DFT results

Formula; Symmetry; Functional; Result; experimental value
GaPO4; #82; DFT-PBEsol; "density 3.025 g/cm³; mean distance to the nearest neighbour 1.589 Å; lattice constant a 4.934 Å; lattice constant c 7.428 Å; mean distance from the Ga site to its 4 nearest neighbours 1.825 Å"; GaPO4 (trigonal, P3121): density 3.567 g/cm³
BaMg2PAs; #99; DFT-r2SCAN; "density 3.350 g/cm³; mean distance to the nearest neighbour 2.682 Å; lattice constant a 4.480 Å; lattice constant c 7.207 Å; mean distance from the Mg site to its 4 nearest neighbours 2.648 Å"; -
YSc2GaN4; #10; DFT-PBEsol; "density 5.413 g/cm³; mean distance to the nearest neighbour 2.215 Å; lattice constant a 5.552 Å; lattice constant b 3.198 Å; lattice constant c 5.634 Å; β of the conventional cell 110.9 °"; -
ZrV3O8; P-4m2; DFT-PBE; "density 4.320 g/cm³; mean distance to the nearest neighbour 1.936 Å; lattice constant a 3.824 Å; lattice constant c 9.781 Å; mean distance from the V site to its 6 nearest neighbours 1.943 Å"; -